When O_C + H near the 4H-SiC/SiO2 interface (polar faces) (4H-SiC(0001) Si-face/SiO2, interface no. 1, 4.2 Å on the semiconductor side) is calculated with DFT-HSE06 (remark: one site in one model; a metastable level; this method missed its lab check), the transition level above valence band of 4H-SiC (+3/+2) is 1.37 eV.